As [No. 74], under an applied pressure of 2 GPa; PBE+rVV10L (remark: doubtful: it includes the strain energy of another functional's geometry); enthalpy with the Cmce phase taken as zero -35.06 meV/atom